bare Ru(0001), reaction MoO2Cl2 → MoOCl2* + O* at a full inhibitor layer of butanethiol (bound by BuSH → C4H9S* + ½ H2; 5.7 per nm²), less one molecule per cell,, 1.57 nm² cell, gas at 10 Pa by transition-state theory on r2SCAN+rVV10 (remark: not checked against measurements; from a constrained structure, not a true saddle; the adsorbed precursor is ionized, so this holds only at about one per cell; the inhibitors move aside, over an unknown barrier; the product can fall back, so it assumes a further step that takes 1 s; the top may be a constrained point on the way into the layer; with estimated vibrations) -> log10 of net reaction events per site per second at 250 °C, disregarding competing reactions 1.2, log10 of net reaction events per site per second at 400 °C, disregarding competing reactions 0.7, log10 of net reaction events per site per second at 550 °C, disregarding competing reactions -1.4
a-InGaZnO (In:Ga:Zn = 3:1:2), In atom (bonded to 5 O; to 6 O without the defect; 2.54 Å from the defect) at interstitial H (charge +1; as a hydroxyl; nearest metals Zn at 2.5 Å, In at 2.5 Å, Zn at 2.7 Å, In at 2.8 Å and Ga at 3.5 Å) by HSE06 on r2SCAN geometries (remark: such values missed their lab check, which had only other elements; a learned potential made the glass; includes a lasting rearrangement of the glass) -> indium-115 quadrupolar coupling C_Q -81 MHz
adsorbed NO on Si-terminated NbSi<sub>2</sub>(10-12) by rev-vdW-DF2 (remark: the surface itself rearranges; some starts fell apart, so it may be short-lived) -> ΔZPE_ads 0.05 eV, net atoms-in-molecules (AIM) charge of the adsorbate -1.65 e, work function change upon adsorption at one adsorbate per 1.53 nm² -0.11 eV, maximum harmonic vibrational wavenumber of the adsorbate 883 cm-1
4H-SiC in P63mc, Cl on C's site, 4H polytype, charge +2, spin 1/2, on the hexagonal site of C, about Cs symmetry, nucleus: C with 4 Si at 1.83 to 1.90 Å, 1.83 Å from the atom with the most spin, mean of 2 alike by r2SCAN on HSE06 geometries -> spin-up minus spin-down electron count in the atom's Voronoi cell 0.026 electrons
CoSi in P2<sub>1</sub>3, free-standing (100) nanofilm (thickness 1.1 nm), 20 at. layers, each face Co/Si-term. and cut 0.87 Å above next Co/Si layer, ordered F(ads) on top face, 5.2 at./nm², T = 300 K, I ∥ lower-conductance in-plane <100> by RPBE on rescaled r2SCAN geometries (remark: not checked against measurements; functionals differ widely on its moments) -> G<sub>ball</sub>/W (ΔE<sub>F</sub> = -0.2 eV) 3.70 G₀/nm, G<sub>ball</sub>/W (ΔE<sub>F</sub> = -0.1 eV) 3.59 G₀/nm, G<sub>ball</sub>/W (ΔE<sub>F</sub> = +0.1 eV) 3.41 G₀/nm, G<sub>ball</sub>/W (ΔE<sub>F</sub> = +0.2 eV) 3.16 G₀/nm
an extra Cu atom in borosilicate glass with four B to 15 Si, charge -1, Fermi level at mid-gap, mean over cells' lowest sites by HSE06 on r2SCAN geometries (remark: not checked against measurements; the glass is a bond-switching model) -> solution energy (atomic Cu reference) 2.08 eV
cubic ZnSe, Ta-on-Zn substitution (TaZn) by r2SCAN with HSE06 band edges (remark: spin-orbit coupling matters here, and is left out; less sure for a partly filled d or f shell; the host's gap may be too narrow) -> double donor level (+2/+1) above E<sub>v</sub> 0.87 eV, double donor level (+2/+1) below E<sub>c</sub> 1.55 eV
amorphous ternary oxide containing gallium and zinc in a mole ratio of 5 to 1, Zn atom (bonded to 4 O; 2.94 Å from the defect) at an O vacancy holding one H (charge +1; as H on metal; the missing O was bonded to 3 Ga; nearest metals Ga at 2.0 Å, Ga at 2.4 Å, Ga at 2.5 Å, Ga at 3.1 Å and Zn at 3.5 Å) by HSE06 on r2SCAN geometries (remark: such values missed their lab check; a learned potential made the glass) -> electric quadrupole interaction constant C_Q(⁶⁷Zn) -25.6 MHz
amorphous SiO<sub>2</sub> surface with an OH density of 4.1 nm⁻², reaction Mo(CO)6 → Mo(CO)5* + CO at a full inhibitor layer of 2,2,6,6-tetramethyl-3,5-heptanedione (enol) (bound by Hthd + OH* → C11H19O2* + H2O; 1.4 per nm²), 1.45 nm² supercell, gas pressure 10 Pa by transition-state theory on rev-vdW-DF2//r2SCAN+rVV10 (remark: not checked against measurements; an unconfirmed saddle; one patch of a glass that a learned potential made; the reference layer relaxed to a lower form; the slab has a lower form; with estimated vibrations) -> Arrhenius activation energy of the surface reaction starting from the adsorbed state at 250 °C 1.91 eV, log10 of the forward rate constant from the adsorbed state (s⁻¹) at 250 °C -6.3, lg(k<sub>rev</sub>/s⁻¹), T = 250 °C 6.8, lg of the reactive collision probability at the surface at 250 °C -19.5
the gas-phase dissociative electron attachment e⁻ + AsClBr2 → AsClBr⁻ + Br by CCSD(T)//ωB97X-D3(BJ) (remark: not checked against measurements; a ground state's spin is unsure) -> E<sub>th</sub> (thermochemical, 0 K) 0.63 eV
[Ru(C<sub>2</sub>H<sub>4</sub>NO<sub>2</sub>)(H<sub>2</sub>O)<sub>4</sub>]²⁺ + C<sub>2</sub>H<sub>4</sub>NO<sub>2</sub>⁻ = [Ru(C<sub>2</sub>H<sub>4</sub>NO<sub>2</sub>)<sub>2</sub>(H<sub>2</sub>O)<sub>2</sub>]⁺ + 2 H<sub>2</sub>O (aqueous), ligand, in any protonation state: glycinate by LC-ωPBE-D3(BJ)/SMD//B3LYP-D4 with no outer waters (remark: the same calculation in ωB97M-V/SMD missed its lab check; the method's mean absolute error on like measurements is 8.8 log units) -> log₁₀ K<sub>bind</sub> (25 °C) 24.0
the gas-phase dissociative ionization e⁻ + AlMe3(NH3) → AlMe3⁺ + NH3 + 2 e⁻ by PBE0-D3(BJ)//ωB97X-D3(BJ) (remark: not checked against measurements) -> E<sub>th</sub> (thermochemical, 0 K) 9.74 eV
gaseous WCp(CO)2, name: dicarbonyl(cyclopentadienyl)tungsten by B2GP-PLYP-D3(BJ)//ωB97X-D3(BJ) (remark: not checked against measurements; a ground state's spin is unsure; spin-contaminated) -> adiabatic ionization potential 6.77 eV
vanadium on W's site in free-standing monolayer WSe2 (2H) under 2% biaxial compression by dielectric-dependent range-separated hybrid r2SCAN (remark: a charge is only barely stable) -> equilibrium charge state at midgap -1 e, stable charge state, max. 1 e, minimum stable defect charge q<sub>min</sub> -1 e
isolated Li atom on suspended pristine bilayer SiO<sub>2</sub> (hexagonal) by HSE06+rVV10 on r2SCAN+rVV10 geometries (remark: not checked against measurements) -> penetration barrier through the sheet from the landing site 0.51 eV
the reaction Sc(cyclo[C(CH2)CHCHCHCH])(MeCp)2* → Sc(MeCp)2* + cyclo[C(CH2)CHCHCHCH]* on Al/Sc-terminated Al3Sc(111) by r2SCAN+rVV10//rev-vdW-DF2 (remark: this method puts whole depositions too far uphill; a bond is so stretched that an adsorbate may be little more than its pieces) -> reaction energy for separately adsorbed reactants and products -0.43 eV